DFT results

WSi2 [I4/mmm], Ni migration by the vacancy mechanism, on W's site, paired with a vacancy of W by PBEsol on r2SCAN geometries (remark: not checked against measurements; may not be converged with the cell's size) → solute-vacancy binding energy (positive if they attract) 0.29 eV
adsorbate-free Co (0001) facet, surface Co atom (bonded to H and 9 Co, and to Si of the adsorbate; 0.1 Å above the adsorbate-free surface's top heavy atom; one of 2 alike) beside reacted SiH2Cl2 (split into Cl2Si (on Co) and 2 × H (on Co)), 1.19 nm⁻² coverage by r2SCAN ΔSCF on r2SCAN+rVV10 geometries (remark: its lab check passed, but had no case like this; other products may be lower; about the mean of a spin-split line) → core-level Co 2p3/2 binding-energy shift (relative to the substrate's own line) 0.05 eV, initial-state part of the Co 2p3/2 shift (relative to the substrate's own line) -0.12 eV, final-state (screening) part of the Co 2p3/2 shift (relative to the substrate's own line) 0.17 eV
aqueous cleavage of the Zn-O bond of Zn(OH)(H2O)2-OSn(OH)3 (a cluster model of an oxide of In, Ga, Zn or Sn, such as IGZO or ITO) by oxalic acid, 3 extra explicit H2O, [etchant] = 1 M, incoming ligand coordinates to the metal first by r2SCAN-D4/SMD//B3LYP-D4 (remark: this method missed its lab check; includes the metal's uptake of water; the metal may hold too few waters; forms with a further bridge, which can be much lower, were left out) → Gibbs energy of the reactant complex relative to the separated reactants (25 °C) -130.3 kJ/mol, Gibbs energy of the first transition state relative to the separated reactants (Zn-O forms, 25 °C) -116.9 kJ/mol, Gibbs energy of the first intermediate relative to the separated reactants (with the bond whole and a new group other than water on the metal, 25 °C) -150.9 kJ/mol, Gibbs energy of the second intermediate relative to the separated reactants (with the bond whole and a new group other than water on the metal, 25 °C) -135.7 kJ/mol, Gibbs energy of the third transition state relative to the separated reactants (Zn-O breaks, 25 °C) -120.7 kJ/mol, Gibbs energy of the product complex relative to the separated reactants (25 °C) -128.3 kJ/mol
gaseous SnF2Br2, name: dibromodifluorotin by ωB97M-V//ωB97X-D3(BJ) → change in the cation's energy on relaxing from the neutral's geometry -0.64 eV, change in the anion's energy on relaxing from the neutral's geometry -1.18 eV